Computed values

crystal & space group & case & functional & remark & formation energy [eV] \\
\hline
KCsSiH6 & F-43m, No. 216 & neutral cesium monovacancy, pure-element reservoirs, 72-atom supercell & r²SCAN+D3(BJ)-ATM & - & 4.06 \\
VCr2Mn3 & P4/mmm & neutral Mn-on-V antisite, 24-atom cell, from the pure elements & DFT (PBEsol) & - & 0.66 \\
InNiSc2 & P4/mmm, No. 123 & neutral interstitial carbon, pure-element reservoirs, 32-atom supercell & DFT-LDA & doubtful: it includes the strain energy of another functional's geometry & -1.14 \\
FeCo & P4mm, No. 99 & neutral antisite cobalt on the iron sublattice (site 2 of 4), 32-site supercell, μ_Co at the Co-rich limit & DFT (PBEsol) & - & 0.33 \\